First-principles data

According to rVV10, NbSnS$_{2}$Se$_{2}$ (space group #12) has a cell volume per atom of 24.3 Å³/atom.